Calculated properties

non-crystalline In-Zn oxide of metal composition In:Zn = 5:1, O atom (bonded to 3 In and 1 Zn; 3.09 Å from the defect) at an O vacancy holding two H (charge +2; as one H on metal and a hydroxyl; the missing O was bonded to 3 In; nearest metals In at 1.9 Å, In at 2.2 Å, In at 2.7 Å, In at 3.1 Å and In at 3.3 Å) by LAK on r2SCAN geometries (remark: such values missed their lab check; a learned potential made the glass) → quadrupole coupling C_Q of ¹⁷O -1.43 MHz
Ge4Se3S (space group P-1), interstitial Mn, an ordered alloy by r2SCAN+rVV10 → Bader charge of the Mn atom (defect charge +2) 1.12 e, Bader charge of the Mn atom (defect charge +1) 0.95 e, Bader charge of the Mn atom (defect charge 0) 0.88 e
GaP, Sb dopant on a Ga site (Sb(Ga)), lowest-energy configuration for each charge state by DFT-r2SCAN (remark: not checked against measurements) → transition level above valence band (+2/+1) 0.70 eV, pressure coefficient of the transition level's height above the valence band (+2/+1) 11 meV/GPa, pressure coefficient of the transition level's depth below the conduction band (+2/+1) -30 meV/GPa
B-Nb2O5 (space group C2/c, no. 15), Be dopant on a Nb site (Be(Nb)) by DD-RSH-CAM (remark: this charge state isn't settled) → distance from the Be atom to its nearest neighbour, O (charge -3) 1.52 Å, displacement of the Be atom from the lattice site (charge -3) 1.03 Å
cubic SiC (space group F-43m, no. 216), P_C at the C core of the 30° Shockley partial dislocation, Burgers vector 1/6⟨112⟩, line along ⟨110⟩, glide plane (111), core structure: glide set, with its core atoms paired along the line, one defect per 12.3 Å of line by DFT-r2SCAN → distance from P to its nearest atom (at the core, charge +1) 1.87 Å, Löwdin charge of P (at the core, charge +1) 0.27 e, distance of its best site from the core's centre (charge +1) 0.5 Å, excess Voronoi volume of its best site in the clean core (charge +1) -3.5 %
Si, B-Ni pair (B(Si)–Ni(i)), charge 0, spin 1/2, about Cs symmetry, nucleus: B with 4 Si at 2.07 to 2.17 Å and 1 Ni at 2.10 Å, part of the defect, 2.1 Å from the atom with the most spin by DFT-HSE06 (remark: in a test radical the isotropic part was over 25% off the all-electron value) → principal ¹¹B hyperfine value (smallest in size) -1.72 MHz, principal ¹¹B hyperfine value (middle in size) 3.76 MHz, principal ¹¹B hyperfine value (largest in size) 8.33 MHz, core-polarization part of the isotropic ¹¹B hyperfine coupling -4.66 MHz
Si at the Σ11 (332)[1-10] symmetric tilt grain boundary in bcc W, substituting for W 1.9 Å from the boundary plane, one solute atom per 0.94 nm² by DFT-r2SCAN (remark: this method missed its lab check) → segregation energy from a substitutional site in bulk W (negative if bound) -0.93 eV
a rearranged form of bare β-Si3N4(0001), after adsorbing 12.0 H per nm², 1.50 nm² cell by r2SCAN+rVV10 (remark: a rebuilt layer, which a real surface needn't reach) → mean Bader charge before the modification (surface Si bonded to 1 H of the added atoms) 3.09 e, mean Bader charge after the modification (surface Si bonded to 1 H of the added atoms) 3.13 e, mean length of the intact back bonds to N before the modification (surface Si bonded to 1 H of the added atoms) 1.726 Å, mean length of the intact back bonds to N after the modification (surface Si bonded to 1 H of the added atoms) 1.725 Å
interstitial H in amorphous In-Ge oxide (In:Ge = 5:1) by DFT-HSE06 (remark: a learned potential made the glass; not checked against measurements; some of its traps are shallow in r2SCAN, and may ionise in a larger cell) → standard deviation over sites of the energy as a hydroxyl beside two trapped electrons less that as a hydride (charge -1) 0.43 eV
surface decomposition of CHC* to C2* + H* on the Al termination of NiAl(100) by rev-vdW-DF2 (remark: not checked against measurements) → reaction energy (each species adsorbed separately) 0.21 eV
Co2Si (space group Pnma), randomly placed Co atoms on Si sites, 12.0 per 100 lattice sites, or 36% of the Si sites, begun with parallel moments by r2SCAN on PBEsol geometries (remark: any ferromagnetism of this host is weak, and may not be real; this functional tends to overestimate metals' moments) → mean size of an atom's magnetic moment 1.10 μB, largest size of an atom's magnetic moment 2.04 μB
gas-phase ion-pair formation e⁻ + MoCl3(NCMe) → MoCl3⁻ + MeCN⁺ + e⁻, NCMe: acetonitrile by CCSD(T)//ωB97X-D3(BJ) (remark: not checked against measurements) → thermochemical threshold energy at 0 K 10.41 eV